First-principles data

* interstitial H in amorphous In-Ga-Zn oxide (In:Ga:Zn = 2:1:1), 171-atom sample no. 5: HSE06 + transition-state theory with r2SCAN prefactors (remark: a learned potential made the glass; the activation energy is too high, to judge by measurements) activation energy of diffusion for the defect in the +1 charge state, 100–400 °C 1.57 eV, log D_0 (base 10, D_0 in cm²/s) from the Arrhenius relation D = D_0 exp(-E_a/kT), q = +1, 100 to 400 °C -1.2
* SiH2(NEt2)2 adsorbed on hydroxylated monoclinic ZrO2(-111), with 4.5 bridging OH per nm², coverage 0.75 per nm², intact: r2SCAN+rVV10 (remark: a bond of the surface opens) maximum adsorption-induced C–N bond length change 0.031 Å
* gaseous GeMe2(OtBu), name: (tert-butoxo)dimethylgermanium: ωB97M-V//ωB97X-D3(BJ) (remark: not checked against measurements) adiabatic electron affinity 1.60 eV
* α-cristobalite SiO2(101) slab with single (Q3) silanols at a coverage of 4.9 nm⁻², O atom (in C6H18N3O3Sn; bonded to O and C; accepting an H bond from O) of the adsorbed product of the step O-Sn(NMe2)3* + O3 → O-Sn(NMe2)2(NMeCH2-OOOH)* (earlier: Sn(NMe2)4 binds at O-H and loses NMe2 as HNMe2), coverage 0.61 per nm²: r2SCAN ΔSCF on r2SCAN+rVV10 geometries (remark: its lab check passed, but had no case like this; the product may have lower forms) initial-state contribution to the O 1s core-level shift relative to the substrate peak 2.05 eV
* surface reaction CH3NH_ads → CH3_ads + NH_ads over Ru(10-11): rev-vdW-DF2 (remark: this method missed its lab check) energy barrier for the surface reaction from the adsorbed initial state 1.21 eV
* Br-adsorbed Al(110) (θ = 6.7 Br/nm², initially adsorbate-free surface), reaction Br(g) → Br(surface), 0.90 nm² cell: r2SCAN+rVV10 (remark: this method missed its lab check) average ΔE of reaction over the coverage range from zero to the present coverage -3.32 eV
* dissociative electron capture by gaseous NiCl2(OH2) to give NiCl(OH2) + Cl⁻: CCSD(T)//ωB97X-D3(BJ) (remark: not checked against measurements) thermodynamic energy threshold E_thr at 0 K -0.27 eV
* aqueous [Bi(HO2)2(H2O2)(OH)] complex, distorted seesaw, singlet, ligand bound by 2 O and 1 OH, protonated at O ×3 and coordinated O; ligand, in any protonation state: peroxide: ωB97M-V/SMD//B3LYP-D4 with no outer waters highest occupied MO energy -9.715 eV, LUMO eigenvalue (state may have diffuse character) 0.529 eV, gas-to-solution transfer energy (continuum solvent model) -152.8 kJ mol⁻¹, total dipole moment 7.41 D
* oxygen-doped wurtzite AlN (6.25% of the anion sites) with 2.08% compensating cation vacancies, (0001) film at -3% biaxial strain, Al47N45O3 cell: r2SCAN+rVV10 average Bader charge per Al atom 2.51 e, average Bader charge per N atom -2.50 e, average Bader charge per O atom -1.75 e
* oxygen vacancy in amorphous In–Zn–O (In:Zn = 1:5), 23 sampled sites that can trap electrons, Fermi level at the conduction band minimum: HSE06 (relaxed in HSE06) (remark: a learned potential made the glass; not checked against measurements) proportion of sites with equilibrium charge state +2 87 %, proportion of sites with equilibrium charge state 0 13 %
* beta-silicon nitride (P63/m), Ag in an interstitial position (Ag(i)), net spin 1 μB at charge -2 and 0 μB at charge -3: DD-r2SCAN (remark: one charge is never the lowest (negative U); such barriers missed their lab check, and real ones can be far lower) classical activation energy for electron capture at charge -2, from the CC diagram 0.01 eV, activation barrier for capture of an electron at charge -2, Marcus model 0.01 eV
* amorphous In-Zn-O with In:Zn = 1:3, O atom (bonded to 4 Zn; 3.04 Å from the defect) at interstitial H (charge -1; as H on metal; nearest metals Zn at 1.6 Å, Zn at 1.7 Å, Zn at 2.6 Å, Zn at 2.6 Å and Zn at 2.8 Å): r²SCAN (remark: such values missed their lab check; a learned potential made the glass; usually not the lowest form at this charge; includes a lasting rearrangement of the glass) ¹⁷O QCC (C_Q) -1.90 MHz, asymmetry parameter η of the electric field gradient tensor 0.39
* 4H-SiC (P63mc) with Sb on 0.781% of the Si sites (3.8×10²⁰ cm⁻³), periodic array of neutral dopants, site beside 4 C (hexagonal), at the undoped r2SCAN lattice, site symmetry 3m, no spin-orbit coupling: LAK on r2SCAN geometries (remark: not checked against measurements; another form is close in energy, and other methods may prefer it) Fermi velocity relative to that of the undoped band, corrected for supercell zone folding 1.02, retained spectral weight (unfolded band, Fermi surface) 88 %, relative Sb weight in the band's Fermi-surface states 4.9 %, site-projected band weight at the Fermi surface (replaced atom, before doping) 0.6 %
* amorphous InGaZnO4 of low density (5.53 g/cm³), O atom (of a hydroxyl; neighbours Ga at 2.09 Å (which has 5 O), In at 2.32 Å (5 O), In at 2.49 Å (6 O); H at 0.982 Å; 0.98 Å from the defect) at interstitial H (charge -1; as a hydroxyl; nearest metals Ga at 2.6 Å, Ga at 2.7 Å, Zn at 2.8 Å, In at 2.9 Å and In at 3.0 Å): r²SCAN (remark: not checked against measurements; a learned potential made the glass; metals trap two of the electrons, and in HSE06 such forms are almost never as stable as charge +1; includes a lasting rearrangement of the glass; without the cell's charged background, about 0.2 eV higher per unit of positive charge; with the core hole its sign may differ) initial-state oxygen 1s core-electron binding energy minus its mean value in the film without defects -0.40 eV, initial-state ΔBE(O 1s) vs. the same atom without the defect 0.68 eV
* ferroelectric LN, O-site Si (Si(O)): r2SCAN with HSE06 band edges (remark: a further charge may be stable) maximum stable charge state, q_max 6 e, q_min (lowest stable charge state) 0.00 e
* free-standing HfO2 slab (parent phase: polar orthorhombic Pca21, orientation: (110), cation layers: 8), polar axis c, with 3 H2O taken up on each face per 36 Å² cell: r2SCAN+rVV10 (remark: not checked against measurements) in-plane surface stress τ in the direction of the 5.04 Å cell vector (positive in tension) -0.67 N/m, surface stress τ transverse to the 5.04 Å unit-cell edge (τ > 0 tensile) -0.78 N/m, abs. shear surface stress (along the 5.04 Å cell axis) 0.00 N/m
* gas-phase abstraction Ru(C6H6)(chd) + H → Ru(cyclo[CH2CHCHCHCHCH])(C6H6) + H2, chd: 1,3-cyclohexadiene: transition-state theory with Eckart tunneling on r2SCAN-D4//ωB97X-D3(BJ) (remark: not checked against measurements) log10 of the high-pressure-limit rate constant (cm³ molecule⁻¹ s⁻¹) at 100 °C -9.6, log10 of the high-pressure-limit rate constant (cm³ molecule⁻¹ s⁻¹) at 200 °C -9.9, log10 of the high-pressure-limit rate constant (cm³ molecule⁻¹ s⁻¹) at 300 °C -10.0, log10 of the high-pressure-limit rate constant (cm³ molecule⁻¹ s⁻¹) at 400 °C -10.1
* dissociative electron ionisation of an isolated NbF2Cl molecule giving neutral NbFCl, F⁺ and 2 outgoing electrons: r2SCAN-D4//ωB97X-D3(BJ) (remark: not checked against measurements) thermodynamic energy threshold E_thr at 0 K 23.44 eV
* TiN(111), with a full layer of NH in the places of the next N, reaction N-H* + MoO2Cl2 → N-MoOCl2(OH)*, 0.93 nm² cell, gas at 10 Pa: transition-state theory on rev-vdW-DF2//r2SCAN+rVV10 (remark: this method missed its lab check on sticking probabilities) base-10 logarithm of the reverse rate coefficient in s⁻¹ at 250 °C 4.4
* the gas-phase dissociative ionization e⁻ + SnH2Ph → SnH2⁺ (as loosely held pieces) + Ph + 2 e⁻: r2SCAN-D4//ωB97X-D3(BJ) (remark: not checked against measurements) thermodynamic energy threshold E_thr at 0 K 9.93 eV
* O vacancy near the interface between amorphous HfO2 and monolayer WSe2, HfO2 on top, 4.2 Å into the amorphous HfO2 from interface 2, at a site bonded to 3 Hf, Fermi level at the VBM of monolayer WSe2, against O2 molecules: HISS (remark: one site in one model; not checked against measurements) defect formation energy in charge state +1 5.12 eV
* orthorhombic NiSi (nickel monosilicide) (Pnma), unsupported 0.77-nm-thick nanosheet with (100) faces, made, 12 atomic layers, both faces Si-terminated and cut 0.87 Å above the next Ni layer, with 5.4 Cl atoms/nm² adsorbed in an ordered layer on the top face, 300 K, current along [001]: PBEsol on rescaled r2SCAN geometries (remark: not checked against measurements) ballistic conductance per unit width 3.33 G₀/nm, ballistic electrical conductance divided by cross-section area 0.337 ×10¹⁵ S/m², ballistic G/A as a fraction of the bulk value 0.658, relative conductivity σ/σ_bulk (constant-τ approximation, same τ for both) 0.354, ballistic conductance ratio G/G_clean (same crystallographic direction) 0.805
* wurtzite aluminum nitride, N-site Ge (Ge(N)), net spin 2 μB at charge +3 and 3 μB at charge +2: HISS (remark: one charge is never the lowest (negative U); this method missed its lab check) trap level E_t − E_v (2+/3+) 1.38 eV, trap depth E_c − E_t (2+/3+) 5.23 eV
* orthorhombic calcium aluminum germanide (Ca3Al2Ge2) (Immm), r2SCAN structure, axes a < b < c: r²SCAN areal ballistic conductance for transport normal to the (001) plane 0.0612 ×10¹⁵ S/m², areal ballistic conductance for transport normal to the (100) plane 0.261 ×10¹⁵ S/m², areal ballistic conductance for transport normal to the (010) plane 0.215 ×10¹⁵ S/m², areal ballistic conductance for transport normal to the (110) plane 0.253 ×10¹⁵ S/m², areal ballistic conductance for transport normal to the (101) plane 0.255 ×10¹⁵ S/m², areal ballistic conductance for transport normal to the (011) plane 0.211 ×10¹⁵ S/m²
* Ga substituting for Ag at the Σ5 (310)[001] symmetric tilt grain boundary in fcc Ag, one Ga atom per 0.27 nm² of boundary, pulled along its normal at 0 K with the lateral lattice held, 40-site bicrystal 4.1 Å across at its narrowest with boundaries 13 Å apart: r²SCAN mean lateral stress (at the highest normal stress, tension positive) 7.6 GPa, shear stress on the boundary plane (at the highest normal stress) 0.1 GPa
* rutile TiO2 with 1 Ti replaced by In and 1 by Ta in a supercell of 8 formula units, lowest arrangement found, stress-free, space group P1: r2SCAN+rVV10 (remark: not checked against measurements; functionals give different space groups) calculated band-gap energy 2.39 eV
* gas-phase reaction SiH3(StBu) → SiH2 + tBuSH: ωB97M-V//PBE0-D3(BJ) (remark: not checked against measurements) enthalpy change of the reaction at 298 K 270.3 kJ mol⁻¹, ΔG_rxn at 298 K and 1 bar 224 kJ mol⁻¹, ΔG_rxn at 500 K and 1 bar 191 kJ mol⁻¹, ΔG_rxn at 700 K and 1 bar 159 kJ mol⁻¹
* bixbyite In2O3(111) hydroxylated to 3.4 bridging OH groups per nm², band of the O-H stretch of OH bonded to three In (3 modes per cell) at the reacting site before the step O-H* + HfCl4 → O-HfCl3* + HCl, 1.8 nm² cell: r2SCAN+rVV10 (remark: such values missed their lab check in r2SCAN+rVV10) harmonic vibrational frequency (intensity-weighted average) 3784 cm-1, anharmonic frequency (Morse estimate) 3598 cm-1, harmonic frequency of the deuterated isotopologue (D replacing H) 2755 cm-1
* amorphous Ga-Zn-O with Ga:Zn = 5:1, O atom (bonded to 2 Ga and 1 Zn; 2.11 Å from the defect) at an O vacancy (charge +2; the missing O was bonded to 3 Ga and 1 Zn; nearest metals Ga at 1.9 Å, Zn at 2.4 Å, Ga at 2.4 Å, Ga at 2.5 Å and Ga at 3.2 Å): r²SCAN (remark: such values missed their lab check; a learned potential made the glass) ¹⁷O QCC (C_Q) 5.99 MHz, asymmetry parameter η of the electric field gradient tensor 0.65
* the aqueous conversion of [Ge(C2O4)(OH)2(H2O)2] (octahedral, singlet, ligand bound by 2 carboxyl O) to [Ge(C2O4)(OH)2(H2O)] (trigonal bipyramidal, singlet, ligand bound by 2 carboxyl O), balanced by liquid water; ligand, in any protonation state: oxalate: r2SCAN-D4/SMD//B3LYP-D4 with no outer waters (remark: not checked against measurements) standard-state Gibbs free energy change (25 °C) -8.1 kJ mol⁻¹
* H-saturated Si(100)-2×1 (two H per dimer, one on each Si), band of the symmetric C-H stretch of CH3 bonded to C (one mode per cell) at the reacting site after the step Si-H* + Si(nPr)Cl3 → Si-Si(nPr)Cl2* + HCl, 1.2 nm² cell: rev-vdW-DF2 (remark: the product may have lower forms) average interatomic distance in the bonds that stretch 1.102 Å
* Ir(CH3C(O)CC(CH3)O)(CO)2(a) → Ir(CO)2(a) + CH3C(O)CC(CH3)O(a) on iridium (111): rev-vdW-DF2 (remark: this method puts whole depositions too far uphill) ΔE_r (each adsorbed species calculated separately) 0.18 eV